We ran PBE0-D3(BJ)//ωB97X-D3(BJ) on gaseous GeFCl3 (name: trichlorofluorogermane) (remark: not checked against measurements) and found that its adiabatic IE is 11.48 eV, its EA_v is 0.60 eV, its EA (adiabatic) is 1.96 eV and its vertical electron detachment energy of the anion is 3.61 eV.
When CH3CH2CH* dissociation into CH3CH2C* + H* on ScSi(010) (Sc/Si termination, c < a < b setting) is calculated with rev-vdW-DF2 (remark: not checked against measurements; the program warned about an electronic state), the ΔE_rxn (species adsorbed separately) is -0.19 eV.
We ran transition-state theory on r²SCAN+rVV10 on the reaction [C5H4N]* + MoF6 → F* + [C5H4N]MoF5* at a full inhibitor layer of pyridine (bound by pyridine → C5H4N* + ½ H2; 4.5 per nm²) on clean TiN(100) (1.78 nm² supercell, gas pressure 10 Pa) (remark: not checked against measurements; each molecule is taken to wait as the bound ion; from a constrained structure, not a true saddle; in the adsorbed product the ligand only bridges to the surface; its electronic state is in doubt; the adsorbed precursor is ionized, so this holds only at about one per cell; the product can fall back, so it assumes a further step that takes 1 s; the top may be a constrained point on the way into the layer; with estimated vibrations) and found that its log₁₀ of the net reaction rate per surface site (s⁻¹) at 250 °C, side reactions ignored is -7.6, its log₁₀ of the net reaction rate per surface site (s⁻¹) at 400 °C, side reactions ignored is -4.1 and its log₁₀ of the net reaction rate per surface site (s⁻¹) at 550 °C, side reactions ignored is -3.6.
We ran r2SCAN on an O atom (bonded to 1 Ga and 3 Zn; 3.20 Å from the defect) at an O vacancy holding one H (charge -1; as H on metal; the missing O was bonded to 1 Ga and 2 Zn; nearest metals Zn at 1.8 Å, Zn at 2.1 Å, Zn at 2.7 Å, Zn at 2.7 Å and Ga at 2.9 Å) in a-Ga-Zn-O (cation ratio Ga:Zn = 1:5) (remark: not checked against measurements; a learned potential made the glass; metals trap two of the electrons, and in HSE06 such forms are almost never as stable as charge +1; without the cell's charged background, about 0.2 eV higher per unit of positive charge; with the core hole its sign may differ) and found that its initial-state contribution to the O 1s binding energy shift from the average over O atoms in the defect-free film is 0.38 eV and its initial-state O 1s core-level shift (CLS) from the same atom's binding energy in the pristine structure is -0.16 eV.
We ran ωB97M-V//ωB97X-D3(BJ) on the electron-impact fragmentation of TeHBr gas into the cation TeH⁺ and the atomic anion Br⁻ (remark: not checked against measurements) and found that its 0 K thermochemical limit for the reaction is 7.77 eV.
When the Pt2Si (301) surface (space group I4/mmm, tetragonal) (outer planes as cut: Pt/Si/Pt/Pt at depths of 0.0/0.3/0.6/1.3 Å, axes: 4.0 × 4.0 × 6.0 Å) is calculated with rev-vdW-DF2 (remark: not checked against measurements), the workfunction is 5.31 eV. Experimentally, Pt2Si (I4/mmm) has a work function of 5.6 eV.
When a W-for-In substitution paired with the In vacancy in InGaZnO4 (space group P2/m, monoclinic) (Ga and Zn ordered in rows, charge +2, spin 1, on the In site with 6 O at a mean 2.19 Å and the In site with 6 O at a mean 2.19 Å, about C2 symmetry, nucleus: O with 1 Zn at 2.04 Å and 2 In at 2.20 to 2.22 Å, with the most spin, mean of 2 alike) is calculated with r²SCAN on HSE06 geometries (remark: in a test radical the isotropic part was over 25% off the all-electron value), the isotropic part of the ¹⁷O hyperfine tensor is -42.6 MHz and the ¹⁷O axial hyperfine parameter b with A∥ = a + 2b is -53.8 MHz.
We ran HSE06-D3(BJ)//r²SCAN+rVV10 on the reaction O-H* + HfCl4 → O-HfCl3* + HCl (first ligand exchange) on α-quartz SiO2(10-10) with 7.6 vicinal silanols per nm² (slab model with a 1.31 nm² lateral cell) (remark: not checked against measurements) and found that its E_ads of the unreacted molecule (negative = bound) is -1.07 eV, its reaction energy from separated reactants to separated products is -0.47 eV, its E_rxn at the most stable site found (separated products vs. separated reactants) is -0.55 eV, its ΔE_rxn from the separated reactants to the adsorbed products, prior to desorption is -0.40 eV and its product desorption energy is -0.07 eV.
When Pt2CuIn (space group P4/mmm, tetragonal) (r2SCAN-relaxed structure) is calculated with PBEsol + Boltzmann transport with a constant mean free path (remark: the same calculation in r2SCAN missed its lab check), the ordinary Hall coefficient R_0 at 295 K in a weak field parallel to a (negative for electron-like carriers) is 1.66 ×10⁻¹⁰ m³/C, the ordinary part of the weak-field Hall coefficient at 295 K for H//c (R_H < 0 if electron-like) is 8.25 ×10⁻¹⁰ m³/C and the direction-averaged initial slope dρ_H/dB of the ordinary Hall resistivity at 295 K (negative if electron-like) is 3.86 ×10⁻¹⁰ m³/C.
We ran r²SCAN + Boltzmann transport on I4/mmm Pt2Si(112) under a thin melt-quenched TiN layer (44 atoms/nm² layer, averaged over 2 samples, 137 Å² surface cell) (remark: this method missed its lab check on pure metals; a learned potential made the layer; so thin a layer can crystallize, which makes the result depend on the cell) and found that its non-specularity 1 − p of electron scattering (0 if specular) is 0.957, its excess resistivity × film thickness per surface, thick-film limit, mean over current directions is 28.70 μΩ cm nm, its resistivity increase due to surface scattering times film thickness, per surface, for thick films carrying current along [11-1] is 25.82 μΩ cm nm and its resistivity increase due to surface scattering times film thickness, per surface, for thick films carrying current along [1-10] is 31.51 μΩ cm nm.
When the reaction [C2F3O2]* + Ru(tmm)(CO)3 → [C2F3O2]Ru(tmm)(CO)2* + CO (Ru(tmm)(CO)3 = tricarbonyl(trimethylenemethane)ruthenium) at a full inhibitor layer of CF3COOH (bound by CF3COOH → C2O2F3* + ½ H2; 6.3 per nm²), less one molecule per cell, on bare Ru(0001) (1.57 nm² cell) is calculated with rev-vdW-DF2//r²SCAN+rVV10 (remark: not checked against measurements), the ΔE_rxn (separated reactants → adsorbed products) is 2.46 eV.
When the etch step F2(g) → F (on a further Si and a further Si) + F (on the site's neighbour Si), with the surface's Si-Si parted (the first reaction of F2 near the C-Si back bond of (*Si)2(*SiF)CF; C in place of the reacting Si atom) on (2×1)-reconstructed Si(100) surface with each dimer atom capped by a single F (simulation box with 1.18 nm² in-plane area) is calculated with r²SCAN+rVV10 (remark: so low a frequency is only rough), the lower bound on the imaginary frequency of the transition state is 158 cm^-1.